monoclinic MgCu2SiS3Se (space group Cm), Br_{S} (site 2 of 2), substituted fraction x = 1/12
functional: PBEsol
energy of substitution: 1.66 eV

tetragonal GeS2 (space group P4_2/nmc), Mg_{Ge}, substituted fraction x = 1/8
functional: r²SCAN+rVV10
remark: doubtful: it includes the strain energy of another functional's geometry
energy of substitution: 0.07 eV

hexagonal Mn3Ge (space group P6_3/mmc), (10-11) slab, slab thickness = 6.0 Å
functional: HSE06
magnetic moment: 2.76 μ_B/atom

tetragonal Sn4PSe3 (space group I4/mmm)
functional: PBEsol
E_f: -0.32 eV atom⁻¹

chalcopyrite CuGaSe2 (space group I-42d), Fe substituting for Ga, 1 in 8
functional: DD-PBE0
calculated widest gap in the density of states around EF: 0.583 eV
calculated occupied-unoccupied gap: 0.583 eV
net spin magnetization integrated over the cell: 4.999 μB
maximum spin magnetic moment on a single atom: 3.582 μB
experiment: undoped CuGaSe2 (I-42d): band gap = 1.68 eV (bulk)

TaAs2 (space group I4/mmm), (110) surface, 9.6 Å film
functional: HSE06
calculated band gap Eg: 0.00 eV

orthorhombic ZrTi3Ge2 (space group Fmm2)
functional: rev-vdW-DF2
calculated band gap Eg: 0.00 eV

Y5ScAl4 (space group P4/mmm), (110) surface, 5.0 Å film
functional: PBEsol
remark: doubtful
density of states N(E) averaged over approximately EF ± 0.2 eV: 1.142 states/eV per atom

Nb3W4Mo4, (100) film, about 14 Å thick (on the ordered crystal's own axes), with Al for the outermost W
functional: HSE06
calculated band gap Eg: 0.00 eV

TiPdSi (space group P-62m), (10-10) surface, 9.2 Å film
functional: MS-B86bl
calculated band gap Eg: 0.00 eV

orthorhombic CaSiN2 (space group Pna2_1), Ge_{N} (site 2 of 2), substituted fraction x = 1/16
functional: SevenNet-0 (machine-learned potential)
energy of substitution: 4.80 eV

Ir8Rh2Co (space group C2/m), (001) surface, 5.8 Å film
functional: BLYP
magnetic moment: 0.17 μ_B/atom